Formula  Space group  System  Method  Remark  ¹⁷O isotropic hyperfine coupling constant [MHz]  ¹⁷O anisotropic hfi parameter (A∥ − a)/2 [MHz]  Nuclear quadrupole coupling constant of ¹⁷O [MHz]  Quadrupole asymmetry parameter  Voronoi atomic spin population ρ [electrons]  s-orbital spin population in the atom's PAW sphere [electrons]
polar orthorhombic HfO$_{2}$  Pca2$_{1}$  complex formed by carbon at the oxygen position and fluorine at the oxygen position, charge 0, spin 1/2, on the O site with 3 Hf at a mean 2.10 Å and the O site with 4 Hf at a mean 2.18 Å, about C1 symmetry, nucleus: O with 4 Hf at 2.12 to 2.25 Å, 2.56 Å from the atom with the most spin  HSE  this charge is never the stable one; the electron may be partly the host's own  -29.4  -9.14  -1.12  0.77  0.059  0.004